crystal & case & theory & remark & solute segregation energy, referenced to a substitutional site in bulk Ru (negative values favour segregation) [eV] \\
\hline
Ag segregated to the coincidence interface between Ru(0001) and Ta-terminated TaN(0001) in the WC structure & solute on an Ru site, 1.2 Å from the interface, 1.01 nm²/solute, 16:13 matched surface cells, rotated 13.9°, TaN strained by 2.2%/2.2% & r²SCAN & not checked against measurements; an idealized interface, with no sites tried inside the TaN & -0.55 \\
V at the (11-21)[1-100] symmetric tilt grain boundary in hcp Ru & substituting on the most open Ru site, one solute atom per 0.84 nm² & r²SCAN & this method missed its lab check & -0.33 \\